DFT results

Crystal & Functional & Result \\
\hline
Pt$_3$Cu on Re(0001) at 180 °C and −0.5% strain & RPBE harmonic vibrations & M-CO stretch of atop CO 443 cm⁻¹; C-O stretch of atop CO 2048 cm⁻¹ \\
GaAs–GaP alloy (5% GaP) doped with Zn to 10^16 cm⁻³, grown at 700 °C, anion share 0.2 and a hydrogen partial pressure of 10^−2 bar, with a post-growth anneal at 500 °C & r²SCAN & log10 of the holes per cm³ 16.02; supersaturation -1.21 eV \\